Computed values

Within HSE06, monoclinic LaSbP$_2$ (space group No. 8) is found to have a theoretical electronic band gap of 0.00 eV. Measurements on As2Te3 (C2/m) find a band gap of 1.0 eV (298 K). Within rVV10, β-As2Te3 (space group R-3m) is found to have a theoretical electronic band gap of 0.17 eV.